DFT results

We ran DFT-PBEsol on tetragonal NiPd$_2$Mn (P4/mmm, no. 123) (remark: not the ground state) and found that its electronic density of states near the Fermi level (within about 0.2 eV) is 1.222 states/eV per atom, its ⟨v$_F$⟩ is 2.517 10⁵ m/s, its spin polarization P close to the Fermi level is -47.41 %, its Voigt–Reuss–Hill shear modulus is 59.78 GPa, its E$_{Hill}$ is 160.9 GPa and its c$_{11}$ is 263.6 GPa.
We ran DFT-HSE06 on Pd3Al5 (Pmmm) (on the lattice of Ag3Al5) and found that its electronic density of states near the Fermi level (within about 0.2 eV) is 0.273 states/eV per atom.
When tetragonal Pd$_3$Y$_2$In (P4/mmm, no. 123) is calculated with r²SCAN+SOC (remark: doubtful: the k-mesh, or the interpolation on it, may be too coarse), the electronic density of states near the Fermi level (within about 0.2 eV) is 0.500 states/eV per atom.
When Ti2TaVN2 (P4mm) (-1.5% biaxial strain in the (100) plane) is calculated with DFT-HSE06, the electronic density of states near the Fermi level (within about 0.2 eV) is 0.273 states/eV per atom.
We ran DFT-r2SCAN on CaMnRhP2 (I-4m2) and found that its electronic density of states near the Fermi level (within about 0.2 eV) is 0.369 states/eV per atom.
When trigonal Al$_2$CuNiCo (P3m1, no. 156) (at 6 GPa) is calculated with DFT-PBEsol, the electronic density of states near the Fermi level (within about 0.2 eV) is 0.549 states/eV per atom.
When rhombohedral ZnAu$_2$IrSc$_4$ (R$\bar{3}$m, no. 166) is calculated with BEEF-vdW, the electronic density of states near the Fermi level (within about 0.2 eV) is 0.747 states/eV per atom.
We ran optPBE-vdW on cubic GaSc$_3$ (Pm$\bar{3}$m, no. 221) and found that its electronic density of states near the Fermi level (within about 0.2 eV) is 1.632 states/eV per atom, its ⟨v$_F$⟩ is 1.929 10⁵ m/s, its Voigt–Reuss–Hill shear modulus is 36.19 GPa, its E$_{Hill}$ is 91.44 GPa, its c$_{11}$ is 103.8 GPa and its c$_{12}$ is 44.69 GPa.
When TaO2 (Fmm2) is calculated with SOGGA, the electronic density of states near the Fermi level (within about 0.2 eV) is 0.574 states/eV per atom and the ⟨v$_F$⟩ is 2.370 10⁵ m/s.
We ran LAK on In3GaNAs3 (R3m) and found that its electronic density of states near the Fermi level (within about 0.2 eV) is 0.106 states/eV per atom.
When cubic Sc$_4$GeTe$_3$ (Pm$\bar{3}$m, no. 221) (biaxially strained by +2% in the (001) plane) is calculated with DFT-HSE06, the electronic density of states near the Fermi level (within about 0.2 eV) is 0.310 states/eV per atom.
We ran SOGGA on monoclinic Pd$_5$Ru (C2/m, no. 12) ([100] axis strained uniaxially by -0.8%) and found that its electronic density of states near the Fermi level (within about 0.2 eV) is 1.568 states/eV per atom, its strain-induced change in total energy is 0.728 meV atom⁻¹ and its uniaxial stress (tension positive) is -2.062 GPa.